evGW0@r²SCAN predicts that CaCd7O8 (P3m1, No. 156) has a theoretical smallest direct gap of 1.089 eV.
r²SCAN gives Cd5HgSSe5 (R3) (remark: without LO-TO splitting) a highest zone-center phonon frequency of 258 cm-1.
PBEsol predicts that CsCl-type LuPd has a density of 11.97 g/cm³, a mean distance to the nearest neighbour of 2.938 Å, a lattice constant a of 3.392 Å and a mean distance from the Lu site to its 8 nearest neighbours of 2.938 Å. In experiments on it, a = 3.415 Å (CsCl type).
MACE-MPA-0 (machine-learned potential) predicts that Ag2CaS4Si (I222, No. 23) has a bulk modulus of 46 GPa.
GW (G₀W₀@r²SCAN) predicts that CaNa2SiSTe3 (Cm) has a theoretical smallest direct gap of 2.400 eV.
HSE06 gives MgSn2Y (P4/mmm, No. 123) (sheared by +2.25% between the [001] and [110] axes) a density of states within about 0.2 eV of the Fermi level of 0.454 states/eV per atom, a mean Fermi velocity of 6.944 10⁵ m/s, an energy relative to the unstrained cell of 1.018 meV/atom and a shear stress of 0.447 GPa.
HSE06 gives GaAlB2N4 (Amm2) (+0.8% biaxial strain in the (001) plane) a theoretical smallest direct gap of 4.416 eV.
PBEsol gives Li2Rb2SeTe (P4mm, No. 99) a bulk modulus of 22 GPa.
PBEsol gives Cu2Hf (P6/mmm, No. 191) a density of states within about 0.2 eV of the Fermi level of 0.478 states/eV per atom, a mean Fermi velocity of 4.549 10⁵ m/s, a Drude plasma energy (mean over directions) of 4.555 eV, a Drude plasma energy (in the basal plane) of 4.318 eV, a Drude plasma energy (along c) of 4.995 eV and a resistivity times mean free path, ρλ (mean over directions) of 13.23 10⁻¹⁶ Ω m².
rVV10 gives SSe3Te2Zr3 (P3m1, No. 156) a lowest optical phonon at the zone centre (negative if imaginary) of 20.64 cm⁻¹.
r²SCAN+D3(BJ) predicts that S4Se2Ti2Zr (P3m1, No. 156) (+0.5% (0001) biaxial strain) has a lattice constant a of 3.561 Å, a lattice constant c of 17.51 Å, a density of 4.087 g/cm³, a mean distance to the nearest neighbour of 2.500 Å, a shortest distance from S to its first shell of neighbours of 2.427 Å and a longest distance from S to its first shell of neighbours of 2.525 Å.
r²SCAN gives Ag2Cu3Sr (P6/mmm, No. 191) a formation energy of 0.0 eV/atom.
PBEsol gives NaSScSe (P3m1, No. 156) (remark: without LO-TO splitting) a highest zone-center phonon frequency of 323 cm-1.
HSE06 predicts that AuO4Sb (I-4, No. 82) has a theoretical band gap of 3.4 eV.
MS1 gives BaCu3O5Sr (Amm2, No. 38) (-1% (001) biaxial strain) a density of states within about 0.2 eV of the Fermi level of 0.315 states/eV per atom.
PBEsol predicts that AsCd4P2Rb (R-3m, No. 166) has an elastic constant C44 of 18.92 GPa, a Poisson's ratio (Hill average) of 0.276, a longitudinal speed of sound in a polycrystal of 3.619 km/s, a transverse speed of sound in a polycrystal of 2.012 km/s and an elastic Debye temperature of 227.6 K.